DFT results

With DFT-r2SCAN, we obtain for CaPtAl2 (space group Cmcm) a heat of formation of -0.93 eV atom⁻¹. Calculations on SnSF$_2$ (space group P2$_1$/m, monoclinic) with r2SCAN+rVV10 yield a heat of formation of -1.79 eV atom⁻¹.